DFT results

## gaseous Rh(CO)(PMe3)⁺, singlet, cation of: carbonyl(trimethylphosphine)rhodium
r2SCAN-D4//ωB97X-D3(BJ) results
electronic energy difference (triplet minus singlet): 0.77 eV

## T-phase (P42/nmc) ZrO<sub>2</sub> (110) film with 6 layers of metal ions and vacuum on both sides, indexed on a 3.6 × 3.6 × 5.2 Å cell, with 1 × (O replaced by NH) on each face per 26 Å² cell
r2SCAN on r2SCAN+rVV10 geometries results
remark: not checked against measurements; it may have no barrier to the lower form; only metastable
surface energy per unit area (mean of both faces, relative to the crystal and free NH3 and H2O at 0 K): 2.5 J m-2
energy with respect to the bulk monoclinic (P21/c) phase and isolated NH<sub>3</sub> and H<sub>2</sub>O molecules at 0 K: 763.0 meV per cation
total-energy change per substitution of NH for O on the bare film, with uptake of NH<sub>3</sub> and release of H<sub>2</sub>O (negative when energetically favoured): 1.005 eV

## TiAl<sub>2</sub> [Cmmm], substitutional Al on the Ti sublattice paired with a single Ti vacancy, with the a axis shorter than b
PBEsol results
remark: the same calculation in r2SCAN missed its lab check on diffusion in compounds
activation energy for migration along [100]: 2.30 eV
diffusion activation energy Q along the a axis, defect formation plus migration, stoichiometric composition at 300 °C: 4.70 eV
migration barrier along c: 2.85 eV
c-axis diffusion activation energy Q, E<sub>f</sub> + E<sub>m</sub>, stoichiometric composition at 300 °C: 5.25 eV
E<sub>m</sub> (∥ c) from the lowest metastable minimum on the path: 2.69 eV

## a-Ga<sub>2</sub>O<sub>3</sub>, Ga atom (bonded to 6 O at 1.90 to 2.10 Å), defect-free, quenched sample 3
r2SCAN results
remark: such values missed their lab check; a learned potential made the glass
nuclear quadrupole coupling constant C_Q of ⁷¹Ga: -13.8 MHz
electric field gradient asymmetry parameter: 0.34

## aqueous equilibrium [TiO(H2O)5]²⁺ + NO3⁻ + H⁺ ⇌ [Ti(NO3)(OH)(H2O)4]²⁺ + H2O, ligand, in any protonation state: nitrate
PBE0-D3(BJ)/SMD//B3LYP-D4 with no outer waters and a literature proton hydration energy results
remark: not checked against measurements, and ωB97M-V/SMD's mean absolute error on binding constants is 8.1 log units
log K at 25 °C: -6.0

## anatase TiO<sub>2</sub> [I4<sub>1</sub>/amd], F<sub>i</sub> defect
r2SCAN with HSE06 band edges results
remark: a lower state may be missing; a charge may not be stable; the carriers may be the host's own; the host's gap is unsure; the carriers probably lie mostly on the host's atoms; the guest may have taken a host atom's site
(3+/2+) thermodynamic transition level above the valence band edge: 0.24 eV
(3+/2+) thermodynamic transition level below the conduction band edge: 3.39 eV

## reaction Ru(cymene)* + O* → Ru(cyclo[C(C(CH3)2)CHCHC(CH3)CHCH])* + OH* on Ru(10-11), cymene: p-cymene
harmonic transition-state theory on RPBE//rev-vdW-DF2 results
remark: the barrier may be too low, as DFT didn't follow the whole path
log10 of the site-normalized forward rate constant in s⁻¹ at unit coverages, 200 °C: -0.5
log10 of the site-normalized forward rate constant in s⁻¹ at unit coverages, 300 °C: 2.0
log10 of the site-normalized forward rate constant in s⁻¹ at unit coverages, 400 °C: 3.7
log10 of the reverse rate constant in s⁻¹ at 300 °C, per site at unit coverages: 8.6

## EtCp–SiH bond cleavage in adsorbed cyclo[C(CH<sub>2</sub>CH<sub>3</sub>)(SiH)CHCHCHCH] on Si-terminated NiSi<sub>2</sub>(111) (both fragments adsorbed)
harmonic transition-state theory on optB88-vdW//rev-vdW-DF2 results
remark: the same calculation in rev-vdW-DF2 missed its lab check on barriers; no saddle, as the path falls straight to the products
200 °C forward rate constant, log10(k/s⁻¹): 8.9
300 °C forward rate constant, log10(k/s⁻¹): 9.8
400 °C forward rate constant, log10(k/s⁻¹): 10.4
log10 of the reverse rate constant in s⁻¹ at 300 °C, per site at unit coverages: 8.7